DFT results

KPbF2Br (Cmcm) was studied in HSE06, where its a equals 6.056 Å, its b equals 13.29 Å, its unit cell dimension c equals 5.813 Å, its volumetric mass density equals 5.170 g/cc, its average nearest-neighbour interatomic distance equals 2.632 Å and its closest atom–atom distance equals 2.359 Å.
Within HSE06, Mg2TiSiN4 (Pmn21) is found to have an a of 6.364 Å, a b of 5.683 Å, a unit cell dimension c of 5.044 Å, a volumetric mass density of 3.288 g/cc, an average nearest-neighbour interatomic distance of 1.840 Å and a Si–neighbour distance averaged over the 4 closest atoms of 1.758 Å.
MnB2TiO6 (R-3) was studied in r2SCAN, where its a equals 4.701 Å and its unit cell dimension c equals 14.86 Å.
Within r2SCAN, a sulfur substitutional on selenium (S_Se) (site 1 of 3) in La8Ge3Se5 (R-3m) (1-in-10 replacement) is found to have an a of 8.755 Å, a unit cell dimension c of 21.36 Å, a ⟨d⟩ from the doped site to its 6 NNs of 3.042 Å and a change in average atomic volume of -0.588 %.